Relaxed structures from a DFT study of Si substituting for Cu at the coincidence interface of Al-terminated θ-CuAl2(001) with Ta-terminated WC-type TaN(0001)

They can include metastable forms and reference structures, such as a clean host or a free molecule. Learned potentials proposed many of the starting structures, and made any amorphous part.

A periodic cell (Al62Cu30N45SiTa60), relaxed in r2SCAN with the first 48 atoms held:
198
Lattice="6.0007 6.0007 0 -12.0015 6.0007 0 -0.9272 -0.064 23.9931" pbc="T T T"
Cu -1.676 2.666 0.045
Cu 0.016 4.354 0.049
Al -8.408 5.082 0.227
Al -3.831 6.52 0.214
Al -1 6.489 0.239
Al 1.745 6.916 0.224
Al -7.107 9.763 0.186
Al -3.812 3.678 0.258
Al -6.543 7.135 0.324
Al -4.467 9.224 0.326
Al 0.644 2.031 0.43
Al 2.367 4.183 0.426
Al 4.484 6.301 0.42
Al -0.233 8.9 1.346
N -9.531 5.256 20.32
N -7.523 7.259 20.347
N -5.535 9.249 20.348
N -1.137 2.862 20.418
N -3.934 3.651 20.368
N -6.737 4.447 20.389
N 0.883 4.844 20.41
N -1.928 5.659 20.368
N -12.331 6.046 20.366
N -4.745 6.469 20.356
N 2.879 6.842 20.411
N 0.071 7.654 20.395
N -10.321 8.055 20.365
N -2.721 8.462 20.39
N -8.333 10.058 20.376
Ta -4.314 2.047 21.843
Ta -5.137 4.861 21.806
Ta -7.973 5.676 21.791
Ta -0.339 6.023 21.839
Ta -10.721 6.429 21.774
Ta -3.154 6.846 21.805
Ta -8.712 8.436 21.81
Ta -3.969 9.682 21.793
Ta -6.727 10.421 21.815
Ta -1.525 1.22 21.89
Ta 0.488 3.234 21.888
Ta -2.366 4.076 21.852
Ta 2.478 5.23 21.939
Ta -5.948 7.657 21.87
Ta -1.124 8.832 21.93
Cu -6.841 4.748 23.86
Cu -3.059 8.53 23.858
Cu -11.805 5.641 23.961
Cu -9.945 7.494 23.956
Cu -8.217 8.455 1.939
Cu -5.785 10.883 1.92
Cu -2.854 2.028 1.95
Cu 0.616 5.512 2.003
Cu -5.353 5.351 2.054
Cu -2.584 8.084 2.09
Al -1.365 4.019 2.47
Al -9.672 6.358 2.51
Al -0.578 1.207 2.969
Al 1.475 3.234 3.041
Al -7.705 4.412 3.242
Al -4.575 3.22 3.327
Al -3.277 6.054 3.302
Al -6.434 7.295 3.272
Al -4.493 9.217 3.26
Al -7.682 10.367 3.287
Al 2.496 6.188 3.366
Al -0.507 7.28 3.412
Cu -5.475 11.31 4.228
Cu -2.503 2.287 4.307
Cu -8.558 8.146 4.27
Cu 0.429 5.216 4.393
Cu -5.533 5.274 4.422
Cu -2.521 8.24 4.495
Al -3.403 4.323 5.429
Al -10.595 7.309 5.382
Al -6.538 9.231 5.399
Al -0.496 3.218 5.455
Al 4.439 6.276 5.5
Al -6.469 3.201 5.571
Al 2.523 4.28 5.552
Al -7.615 6.102 5.605
Al 1.413 7.248 5.629
Al -4.576 7.351 5.591
Al -1.561 6.213 5.737
Al -3.551 10.212 5.668
Cu -5.572 11.342 6.616
Cu -2.527 2.329 6.701
Cu -8.549 8.198 6.706
Cu -5.337 5.205 6.773
Cu 0.496 5.204 6.866
Cu -2.455 8.286 6.975
Cu -5.247 8.997 7.448
Al 1.255 2.968 7.634
Al -9.481 6.042 7.801
Al -7.602 10.343 7.798
Al -4.986 2.742 7.958
Al -7.332 4.309 7.987
Al -2.964 4.677 8.005
Al 2.473 6.21 8.03
Al -0.674 1.131 8.142
Al -6.634 7.037 8.066
Al -0.918 6.662 8.388
Al -3.933 7.165 8.52
Cu -0.691 3.956 8.692
Cu -2.705 2.372 9.007
Si -8.695 8.298 9.048
Cu -3.453 9.684 8.953
Cu -5.502 11.038 8.971
Cu -5.234 5.029 9.142
Al -3.935 3.612 10.818
Al -6.882 4.409 10.82
Al 0.777 4.831 10.787
Al -9.602 5.309 10.837
Al -1.908 5.626 10.805
Al 2.781 6.86 10.824
Al 0.01 7.638 10.829
Al -5.471 9.279 10.784
Al -8.315 10.059 10.845
Al -0.359 0.112 10.902
Al 1.638 2.061 10.903
Al -1.182 2.856 10.863
Al -4.744 6.507 10.945
Al -7.476 7.208 10.902
Al -2.713 8.365 10.879
Ta -1.541 1.242 13.13
Ta -4.349 2.043 13.115
Ta 0.467 3.239 13.125
Ta -2.335 4.051 13.115
Ta -5.134 4.839 13.138
Ta 2.467 5.241 13.105
Ta -7.926 5.644 13.106
Ta -0.329 6.034 13.134
Ta -10.724 6.442 13.133
Ta -3.121 6.833 13.143
Ta -5.927 7.66 13.118
Ta -1.129 8.838 13.123
Ta -3.922 9.645 13.144
Ta -6.725 10.445 13.122
Ta -8.726 8.449 13.154
N -1.142 2.854 14.594
N -3.943 3.65 14.589
N -6.742 4.452 14.59
N 0.867 4.849 14.59
N -9.534 5.256 14.59
N -1.931 5.652 14.6
N -12.34 6.056 14.592
N -4.74 6.456 14.594
N 2.855 6.85 14.589
N -7.531 7.254 14.59
N 0.059 7.65 14.596
N -10.341 8.06 14.599
N -2.731 8.451 14.596
N -5.537 9.261 14.594
N -8.343 10.062 14.592
Ta -1.536 1.25 16.036
Ta -4.334 2.047 16.035
Ta 0.466 3.25 16.038
Ta -2.333 4.047 16.034
Ta -5.132 4.847 16.029
Ta 2.467 5.25 16.036
Ta -7.931 5.65 16.023
Ta -0.33 6.047 16.039
Ta -10.734 6.453 16.028
Ta -3.13 6.848 16.035
Ta -5.931 7.651 16.027
Ta -8.733 8.453 16.03
Ta -1.13 8.847 16.035
Ta -3.93 9.65 16.026
Ta -6.734 10.454 16.028
N -1.135 2.852 17.496
N -3.934 3.649 17.487
N -6.733 4.448 17.482
N 0.868 4.852 17.498
N -9.533 5.253 17.469
N -1.931 5.651 17.489
N -12.341 6.057 17.48
N -4.734 6.453 17.48
N 2.866 6.852 17.497
N -7.533 7.254 17.474
N 0.068 7.651 17.494
N -10.338 8.059 17.481
N -2.728 8.452 17.484
N -5.535 9.254 17.474
N -8.338 10.059 17.484
Ta -4.33 2.046 18.949
Ta -2.329 4.049 18.944
Ta -5.13 4.848 18.932
Ta -7.927 5.648 18.917
Ta -0.326 6.05 18.949
Ta -10.733 6.453 18.916
Ta -3.127 6.851 18.932
Ta -5.929 7.651 18.926
Ta -8.73 8.454 18.927
Ta -3.926 9.649 18.918
Ta -6.732 10.452 18.927
Ta -1.531 1.252 18.956
Ta 0.469 3.251 18.956
Ta 2.471 5.251 18.959
Ta -1.127 8.849 18.954

A periodic cell (Al62Cu30N45SiTa60), relaxed in r2SCAN with the first 48 atoms held:
198
Lattice="6.0007 6.0007 0 -12.0015 6.0007 0 -0.9272 -0.064 23.9931" pbc="T T T"
Cu -1.676 2.666 0.045
Cu 0.016 4.354 0.049
Al -8.408 5.082 0.227
Al -3.831 6.52 0.214
Al -1 6.489 0.239
Al 1.745 6.916 0.224
Al -7.107 9.763 0.186
Al -3.812 3.678 0.258
Al -6.543 7.135 0.324
Al -4.467 9.224 0.326
Al 0.644 2.031 0.43
Al 2.367 4.183 0.426
Al 4.484 6.301 0.42
Al -0.233 8.9 1.346
N -9.531 5.256 20.32
N -7.523 7.259 20.347
N -5.535 9.249 20.348
N -1.137 2.862 20.418
N -3.934 3.651 20.368
N -6.737 4.447 20.389
N 0.883 4.844 20.41
N -1.928 5.659 20.368
N -12.331 6.046 20.366
N -4.745 6.469 20.356
N 2.879 6.842 20.411
N 0.071 7.654 20.395
N -10.321 8.055 20.365
N -2.721 8.462 20.39
N -8.333 10.058 20.376
Ta -4.314 2.047 21.843
Ta -5.137 4.861 21.806
Ta -7.973 5.676 21.791
Ta -0.339 6.023 21.839
Ta -10.721 6.429 21.774
Ta -3.154 6.846 21.805
Ta -8.712 8.436 21.81
Ta -3.969 9.682 21.793
Ta -6.727 10.421 21.815
Ta -1.525 1.22 21.89
Ta 0.488 3.234 21.888
Ta -2.366 4.076 21.852
Ta 2.478 5.23 21.939
Ta -5.948 7.657 21.87
Ta -1.124 8.832 21.93
Cu -6.841 4.748 23.86
Cu -3.059 8.53 23.858
Cu -11.805 5.641 23.961
Cu -9.945 7.494 23.956
Cu -8.205 8.469 1.923
Cu -5.783 10.912 1.923
Cu -2.862 2.052 1.966
Cu 0.623 5.534 1.986
Cu -5.329 5.359 2.061
Cu -2.594 8.085 2.091
Al -1.338 4.023 2.456
Al -9.677 6.376 2.531
Al -0.58 1.24 2.978
Al 1.464 3.248 3.015
Al 4.294 4.416 3.248
Al -7.679 4.455 3.239
Al -6.403 7.336 3.239
Al -4.474 9.274 3.263
Al -4.591 3.252 3.369
Al -3.255 6.064 3.356
Al 2.454 6.237 3.392
Al -0.523 7.284 3.417
Cu -8.557 8.186 4.228
Cu -5.505 11.336 4.242
Cu -2.503 2.34 4.32
Cu 0.379 5.204 4.355
Cu -5.5 5.335 4.449
Cu -2.519 8.286 4.487
Al -10.563 7.314 5.371
Al -6.566 9.294 5.379
Al -0.461 3.179 5.523
Al -6.497 3.308 5.548
Al 2.516 4.252 5.49
Al -3.423 4.379 5.544
Al -7.579 6.213 5.539
Al 4.411 6.285 5.503
Al 1.351 7.308 5.642
Al -4.591 7.417 5.568
Al -3.53 10.364 5.656
Al -1.556 6.266 5.86
Cu -8.541 8.217 6.64
Cu -2.529 2.327 6.699
Cu -5.598 11.425 6.651
Cu 0.557 5.141 6.757
Cu -5.322 5.355 6.92
Cu -2.556 8.406 6.909
Cu -5.226 9.088 7.388
Al -5.002 2.984 7.812
Al 1.405 3.006 7.775
Al -7.411 4.599 7.821
Al -7.654 10.266 7.843
Al 2.399 6.23 8.028
Al -9.573 6.253 7.978
Al -6.739 7.197 8.126
Al -0.768 1.074 8.192
Al -3.033 4.782 8.226
Cu -0.845 3.576 8.307
Al -4.084 7.191 8.417
Al -0.453 6.008 8.687
Si -1.303 8.374 8.931
Cu -3.438 9.7 8.939
Cu -2.902 2.392 9.004
Cu -5.533 11.003 8.989
Cu -8.692 8.339 9.092
Al 1.628 2.052 10.812
Al -1.193 2.848 10.795
Al -3.954 3.617 10.839
Al 3.662 4.064 10.796
Al -6.803 4.391 10.8
Al 0.804 4.841 10.828
Al -9.619 5.304 10.838
Al -4.772 6.398 10.829
Al 2.806 6.855 10.841
Al -7.488 7.176 10.827
Al -5.512 9.25 10.793
Al -0.37 0.112 10.915
Al -2.029 5.629 10.889
Al 0.046 7.597 10.947
Al -2.811 8.36 10.962
Ta -1.538 1.237 13.135
Ta -4.341 2.026 13.136
Ta 0.466 3.233 13.098
Ta -2.33 4.022 13.124
Ta -5.137 4.824 13.113
Ta 2.461 5.236 13.103
Ta -7.932 5.633 13.09
Ta -10.726 6.439 13.123
Ta -3.142 6.822 13.149
Ta -5.93 7.64 13.094
Ta -8.727 8.439 13.132
Ta -3.931 9.635 13.141
Ta -6.731 10.437 13.118
Ta -0.347 6.025 13.158
Ta -1.144 8.835 13.161
N -1.14 2.845 14.594
N -3.946 3.644 14.594
N -6.74 4.449 14.59
N 0.864 4.841 14.591
N -9.539 5.251 14.585
N -1.946 5.642 14.609
N -12.342 6.048 14.589
N -4.749 6.441 14.59
N 2.858 6.842 14.596
N -7.537 7.245 14.573
N 0.055 7.641 14.611
N -10.342 8.058 14.584
N -2.743 8.442 14.61
N -5.544 9.251 14.584
N -8.346 10.052 14.582
Ta -1.536 1.243 16.038
Ta -4.336 2.04 16.041
Ta 0.465 3.245 16.033
Ta -2.336 4.04 16.038
Ta -5.136 4.841 16.029
Ta 2.465 5.244 16.035
Ta -7.934 5.645 16.017
Ta -0.334 6.04 16.046
Ta -10.736 6.448 16.022
Ta -3.136 6.841 16.039
Ta -5.936 7.644 16.018
Ta -8.736 8.447 16.02
Ta -1.134 8.841 16.042
Ta -3.935 9.645 16.025
Ta -6.737 10.447 16.023
N -1.135 2.848 17.496
N -3.936 3.645 17.49
N -6.736 4.445 17.483
N 0.867 4.846 17.498
N -9.536 5.25 17.466
N -1.935 5.646 17.493
N -12.341 6.052 17.478
N -4.739 6.449 17.479
N 2.865 6.847 17.498
N -7.535 7.25 17.468
N 0.065 7.647 17.498
N -10.339 8.055 17.477
N -2.732 8.448 17.486
N -5.538 9.249 17.471
N -8.34 10.054 17.48
Ta -2.33 4.046 18.946
Ta -5.132 4.846 18.932
Ta -7.929 5.647 18.915
Ta -10.733 6.452 18.913
Ta -3.13 6.849 18.933
Ta -5.931 7.649 18.923
Ta -8.731 8.451 18.923
Ta -3.929 9.648 18.917
Ta -6.733 10.45 18.925
Ta -1.531 1.249 18.957
Ta -4.331 2.044 18.951
Ta 0.469 3.249 18.956
Ta 2.47 5.248 18.959
Ta -0.327 6.047 18.951
Ta -1.129 8.848 18.956

A slab (Al62Cu30N45SiTa60), relaxed in r2SCAN with the first 48 atoms held:
198
Lattice="6.0007 6.0007 0 -12.0015 6.0007 0 0 0 35.52" pbc="T T F"
N 1.68 2.054 13.746
N -9.531 5.256 13.701
N -1.928 5.659 13.749
N 5.671 6.046 13.747
N -4.745 6.469 13.737
N -7.523 7.259 13.728
N -5.535 9.249 13.729
N -1.137 2.862 13.8
N -3.934 3.651 13.75
N 3.668 4.057 13.757
N -6.737 4.447 13.77
N 0.883 4.844 13.791
N 2.879 6.842 13.792
N 0.071 7.654 13.776
N -2.721 8.462 13.771
Ta -2.366 4.076 15.233
Ta -5.137 4.861 15.187
Ta -7.973 5.676 15.172
Ta -0.339 6.023 15.22
Ta -10.721 6.429 15.155
Ta -3.154 6.846 15.186
Ta 1.687 8.048 15.224
Ta -8.712 8.436 15.191
Ta -3.969 9.682 15.174
Ta -6.727 10.421 15.196
Ta -1.525 1.22 15.271
Ta 0.488 3.234 15.269
Ta 2.478 5.23 15.32
Ta -5.948 7.657 15.251
Ta -1.124 8.832 15.311
Cu -6.841 4.748 17.242
Cu -3.059 8.53 17.239
Cu -9.945 7.494 17.337
Cu -5.804 11.642 17.342
Cu -2.603 2.602 17.419
Cu -0.912 4.29 17.423
Al -4.739 3.614 17.632
Al -9.335 5.018 17.601
Al -1.927 6.425 17.613
Al -4.758 6.456 17.589
Al 0.818 6.852 17.598
Al -8.035 9.699 17.561
Al -7.471 7.071 17.698
Al -5.394 9.16 17.7
Al -0.283 1.967 17.804
Al 1.44 4.119 17.8
Al 3.557 6.237 17.795
Al -1.16 8.836 18.72
Ta -1.534 1.257 6.514
Ta 0.467 3.257 6.513
Ta -2.331 4.054 6.514
Ta -5.13 4.853 6.507
Ta 2.467 5.257 6.514
Ta -7.932 5.655 6.5
Ta -0.331 6.055 6.515
Ta -10.735 6.458 6.503
Ta -3.13 6.854 6.507
Ta -5.932 7.655 6.5
Ta 1.669 8.055 6.515
Ta -8.735 8.458 6.504
Ta -1.129 8.854 6.508
Ta -3.931 9.655 6.5
Ta -6.734 10.458 6.504
N 1.665 2.059 7.98
N -1.133 2.856 7.989
N -3.932 3.654 7.987
N 3.665 4.059 7.981
N -6.732 4.454 7.979
N 0.868 4.856 7.99
N -9.534 5.257 7.973
N -1.931 5.655 7.987
N 5.665 6.059 7.98
N -4.732 6.455 7.978
N 2.867 6.856 7.99
N -7.534 7.258 7.973
N 0.069 7.655 7.988
N -2.731 8.455 7.979
N -5.534 9.258 7.973
Ta -1.528 1.251 9.416
Ta 0.472 3.252 9.416
Ta -2.326 4.05 9.414
Ta -5.126 4.849 9.405
Ta 2.473 5.251 9.417
Ta -7.927 5.65 9.396
Ta -0.326 6.05 9.416
Ta -10.729 6.452 9.399
Ta -3.126 6.85 9.405
Ta -5.927 7.65 9.397
Ta 1.674 8.05 9.416
Ta -8.729 8.452 9.401
Ta -1.125 8.849 9.409
Ta -3.927 9.65 9.396
Ta -6.729 10.452 9.401
N -9.531 5.253 10.846
N 1.668 2.058 10.859
N -1.131 2.853 10.879
N -3.93 3.651 10.87
N 3.667 4.057 10.863
N -6.73 4.449 10.861
N 0.871 4.853 10.88
N -1.928 5.653 10.87
N 5.666 6.056 10.86
N -4.731 6.454 10.858
N 2.871 6.853 10.88
N -7.53 7.255 10.851
N 0.07 7.653 10.875
N -2.726 8.454 10.861
N -5.532 9.254 10.851
Ta -1.529 1.252 12.337
Ta 0.471 3.252 12.336
Ta -2.327 4.05 12.325
Ta -5.129 4.849 12.311
Ta 2.473 5.251 12.34
Ta -7.926 5.649 12.295
Ta -0.324 6.051 12.329
Ta -10.731 6.453 12.293
Ta -3.126 6.853 12.311
Ta -5.928 7.652 12.303
Ta 1.673 8.048 12.33
Ta -8.728 8.453 12.305
Ta -1.126 8.851 12.333
Ta -3.925 9.65 12.295
Ta -6.73 10.452 12.306
Cu -3.779 1.957 19.349
Cu -9.15 8.403 19.334
Cu -6.722 10.844 19.313
Cu -6.345 5.248 19.45
Cu -0.301 5.451 19.369
Cu -3.565 7.991 19.445
Al -2.273 3.943 19.826
Al -10.608 6.301 19.876
Al -1.482 1.148 20.363
Al 0.56 3.183 20.401
Al -5.475 9.148 20.646
Al -2.682 10.318 20.617
Al -5.518 3.139 20.724
Al 3.444 4.269 20.738
Al -4.28 5.944 20.671
Al -7.396 7.194 20.662
Al 1.565 6.108 20.767
Al -1.47 7.216 20.763
Cu -6.372 11.256 21.649
Cu -3.431 2.208 21.705
Cu -9.48 8.085 21.675
Cu -0.52 5.142 21.75
Cu -6.503 5.165 21.823
Cu -3.514 8.167 21.836
Al 0.507 1.267 22.855
Al -1.417 3.142 22.881
Al -4.434 4.192 22.939
Al 1.575 4.178 22.89
Al 3.533 6.148 22.898
Al -7.37 9.163 22.917
Al -8.533 6.053 23.01
Al -2.554 6.091 22.953
Al -5.532 7.208 23.018
Al 0.434 7.234 23.025
Al -1.523 9.13 23.007
Al -4.459 10.141 23.085
Cu -3.448 2.177 24.089
Cu -9.423 8.147 24.097
Cu -6.453 11.301 24.084
Cu -6.459 5.099 24.241
Cu -0.472 5.141 24.24
Cu -3.593 8.103 24.375
Al -4.175 5.746 25.112
Cu -5.863 9.166 25.067
Al -1.317 1.311 25.207
Al 0.636 3.129 25.196
Al 3.6 4.199 25.236
Al -10.292 6.056 25.174
Al -1.468 7.22 25.2
Al 1.677 6.104 25.302
Al -7.413 7.185 25.316
Al -5.511 3.079 25.427
Si -2.358 4.013 25.389
Al -2.304 9.972 25.534
Cu -3.437 2.141 26.498
Cu -6.199 11.465 26.626
Cu -6.239 5.256 26.687
Cu -9.321 8.104 26.682
Al -0.469 5.216 26.832
Al -5.067 7.555 26.765
Cu -4.319 9.844 27.049
Al 0.138 1.951 27.514
Al 1.956 4.26 27.481
Al -7.061 9.387 27.469
Al -2.979 5.865 27.583
Al 3.776 6.221 27.575
Al -1.101 7.861 27.748
Al -10.088 6.075 27.93
Al -2.017 3.389 28.009
Al -4.819 3.604 28.089
Al 1.269 6.805 28.095
Al -7.559 6.932 28.152
Al -8.071 4.3 28.283
Al -3.552 8.169 28.9
Al -5.303 5.997 29.16

A slab (Al62Cu30N45SiTa60), relaxed in r2SCAN with the first 48 atoms held:
198
Lattice="6.0007 6.0007 0 -12.0015 6.0007 0 0 0 35.52" pbc="T T F"
N 1.68 2.054 13.746
N -9.531 5.256 13.701
N -1.928 5.659 13.749
N 5.671 6.046 13.747
N -4.745 6.469 13.737
N -7.523 7.259 13.728
N -5.535 9.249 13.729
N -1.137 2.862 13.8
N -3.934 3.651 13.75
N 3.668 4.057 13.757
N -6.737 4.447 13.77
N 0.883 4.844 13.791
N 2.879 6.842 13.792
N 0.071 7.654 13.776
N -2.721 8.462 13.771
Ta -2.366 4.076 15.233
Ta -5.137 4.861 15.187
Ta -7.973 5.676 15.172
Ta -0.339 6.023 15.22
Ta -10.721 6.429 15.155
Ta -3.154 6.846 15.186
Ta 1.687 8.048 15.224
Ta -8.712 8.436 15.191
Ta -3.969 9.682 15.174
Ta -6.727 10.421 15.196
Ta -1.525 1.22 15.271
Ta 0.488 3.234 15.269
Ta 2.478 5.23 15.32
Ta -5.948 7.657 15.251
Ta -1.124 8.832 15.311
Cu -6.841 4.748 17.242
Cu -3.059 8.53 17.239
Cu -9.945 7.494 17.337
Cu -5.804 11.642 17.342
Cu -2.603 2.602 17.419
Cu -0.912 4.29 17.423
Al -4.739 3.614 17.632
Al -9.335 5.018 17.601
Al -1.927 6.425 17.613
Al -4.758 6.456 17.589
Al 0.818 6.852 17.598
Al -8.035 9.699 17.561
Al -7.471 7.071 17.698
Al -5.394 9.16 17.7
Al -0.283 1.967 17.804
Al 1.44 4.119 17.8
Al 3.557 6.237 17.795
Al -1.16 8.836 18.72
Ta -1.534 1.257 6.513
Ta 0.467 3.257 6.513
Ta -2.331 4.054 6.514
Ta -5.13 4.853 6.507
Ta 2.467 5.257 6.514
Ta -7.932 5.655 6.5
Ta -0.33 6.055 6.515
Ta -10.735 6.458 6.503
Ta -3.13 6.854 6.507
Ta -5.932 7.655 6.5
Ta 1.67 8.055 6.515
Ta -8.734 8.458 6.504
Ta -1.129 8.854 6.508
Ta -3.931 9.655 6.5
Ta -6.734 10.458 6.504
N 1.665 2.059 7.98
N -1.133 2.856 7.989
N -3.932 3.654 7.987
N 3.666 4.059 7.981
N -6.732 4.454 7.979
N 0.868 4.857 7.99
N -9.534 5.257 7.973
N -1.931 5.655 7.987
N 5.665 6.059 7.98
N -4.732 6.455 7.978
N 2.868 6.856 7.99
N -7.534 7.257 7.973
N 0.069 7.655 7.988
N -2.731 8.455 7.979
N -5.534 9.258 7.973
Ta -1.528 1.251 9.416
Ta 0.472 3.252 9.415
Ta -2.326 4.05 9.414
Ta -5.126 4.849 9.405
Ta 2.473 5.251 9.417
Ta -7.927 5.65 9.396
Ta -0.326 6.05 9.416
Ta -10.729 6.452 9.399
Ta -3.125 6.85 9.405
Ta -5.927 7.651 9.397
Ta 1.674 8.05 9.416
Ta -8.729 8.452 9.401
Ta -1.125 8.849 9.409
Ta -3.926 9.65 9.396
Ta -6.729 10.452 9.401
N -9.531 5.253 10.846
N 1.668 2.058 10.859
N -1.13 2.853 10.879
N -3.93 3.651 10.87
N 3.667 4.057 10.863
N -6.73 4.449 10.861
N 0.871 4.853 10.88
N -1.928 5.653 10.87
N 5.666 6.056 10.86
N -4.731 6.454 10.858
N 2.871 6.853 10.88
N -7.53 7.255 10.851
N 0.071 7.653 10.875
N -2.726 8.454 10.861
N -5.531 9.254 10.851
Ta -1.529 1.252 12.337
Ta 0.471 3.251 12.337
Ta -2.327 4.05 12.325
Ta -5.129 4.849 12.31
Ta 2.473 5.251 12.34
Ta -7.926 5.649 12.295
Ta -0.324 6.051 12.329
Ta -10.73 6.453 12.293
Ta -3.126 6.852 12.31
Ta -5.928 7.652 12.303
Ta 1.673 8.048 12.329
Ta -8.728 8.453 12.305
Ta -1.126 8.85 12.333
Ta -3.925 9.65 12.295
Ta -6.73 10.452 12.305
Cu -3.78 1.97 19.348
Cu -9.146 8.398 19.315
Cu -6.732 10.842 19.309
Cu -0.315 5.456 19.366
Cu -6.324 5.256 19.451
Cu -3.545 7.987 19.454
Al -2.265 3.933 19.837
Al -10.625 6.304 19.881
Al -1.51 1.143 20.366
Al 0.535 3.177 20.403
Al -5.457 9.154 20.641
Al -2.693 10.329 20.635
Al -5.529 3.128 20.725
Al 3.386 4.296 20.691
Al -4.239 5.945 20.682
Al -7.387 7.206 20.657
Al 1.532 6.129 20.76
Al -1.467 7.2 20.773
Cu -9.508 8.083 21.636
Cu -6.422 11.235 21.642
Cu -3.447 2.202 21.715
Cu -0.552 5.123 21.741
Cu -6.514 5.172 21.821
Cu -3.505 8.147 21.845
Al 0.451 1.27 22.776
Al -7.436 9.144 22.826
Al -4.411 4.233 22.851
Al 1.548 4.191 22.891
Al 3.473 6.166 22.911
Al -1.442 3.152 22.956
Al -8.591 6.045 22.968
Al -2.545 6.101 23.03
Al -5.545 7.225 23.016
Al -1.516 9.107 23.004
Al 0.427 7.191 23.05
Al -4.506 10.136 23.083
Cu -3.494 2.245 24.09
Cu -9.453 8.145 24.068
Cu -6.513 11.289 24.057
Cu -6.421 5.074 24.2
Cu -0.482 5.164 24.242
Cu -3.543 8.136 24.317
Cu -5.981 9.008 24.923
Al 0.558 3.075 25.133
Al -10.514 6.223 25.129
Al 3.588 4.13 25.188
Al 1.614 6.019 25.312
Al -7.543 7.057 25.311
Al -1.59 1.155 25.436
Al -2.627 10.249 25.351
Al -4.176 4.587 25.47
Al -0.183 8.7 25.492
Cu -1.894 3.648 25.64
Al -2.069 6.591 25.62
Al -4.875 7.186 26.207
Cu -3.822 2.222 26.383
Cu -6.402 11.224 26.503
Cu -6.366 5.127 26.58
Cu -9.411 7.912 26.772
Al -0.363 4.856 27.155
Al -7.024 8.93 27.31
Al 0.209 1.908 27.509
Al 2.166 4.198 27.451
Al -10.11 5.451 27.62
Al -2.938 5.42 27.969
Al -1.054 7.35 28.047
Al -1.947 9.828 27.971
Al -5.082 3.479 28.128
Al -7.816 6.54 28.129
Al 1.515 6.705 28.12
Al -2.231 2.836 28.167
Al 4.118 6.137 28.279
Al -4.357 8.646 28.516
Al -5.377 6.161 28.804
Si -6.03 10.574 28.936
